Calculated properties

Cd<sub>4</sub>PbS<sub>3</sub>Te<sub>2</sub> (R3m); SevenNet-0+D3(BJ) (machine-learned potential); cell volume per atom: 30.6 Å³ per atom
Cu2HgSnTe3Se (Cm); optPBE-vdW; cell volume per atom: 30.3 Å³ per atom